DFT results

Hf3ZrO8 (Cmmm), at 5 GPa | optB88-vdW (remark: doubtful) | hole eff. mass (directional harmonic avg.) 0.732 m0
rhombohedral InScGaAlSe6 (R3) | SCAN (remark: doubtful) | hole eff. mass (directional harmonic avg.) 0.711 m0
trigonal Rb4SnPtBr12 (P-3m1) | PBEsol (remark: doubtful) | hole eff. mass (directional harmonic avg.) 1.530 m0
tetragonal NaAgPdH4 (P4/nmm) | PBE | hole eff. mass (directional harmonic avg.) 0.795 m0 | highest Γ-point phonon frequency of the simulation cell 1784 cm⁻¹ | energy per atom referenced to the I-4m2 atomic arrangement -4.006 meV atom⁻¹
Na2PbTiO4 (I-4m2) | PBE | hole eff. mass (directional harmonic avg.) 0.854 m0
SiGe5N8 (Pm), +1.5% uniaxial strain along [001], other dimensions held | mBJ (remark: doubtful) | hole eff. mass (directional harmonic avg.) 4.956 m0
Al3P3N8 (P-6) | PBEsol (remark: doubtful) | hole eff. mass (directional harmonic avg.) 0.883 m0
B12GeC2 (Cm), +2.4% uniaxial strain along [001], other dimensions held | rev-vdW-DF2 (remark: doubtful) | hole eff. mass (directional harmonic avg.) 0.679 m0
tetragonal lanthanum tantalate (LaTaO4) (P-4m2), external pressure of 4.5 GPa | PBEsol | hole eff. mass (directional harmonic avg.) 2.549 m0
tetragonal ordered Hf0.25Zr0.75O2 (I-42m) | PBEsol (remark: doubtful) | hole eff. mass (directional harmonic avg.) 1.678 m0
cubic Sr2SnPbO6 (Fm-3m) | LAK | hole eff. mass (directional harmonic avg.) 1.121 m0
orthorhombic Sr2In2O5 (Ima2), with the lattice vectors of Ba2In2O5 | PBEsol (remark: doubtful) | hole eff. mass (directional harmonic avg.) 0.740 m0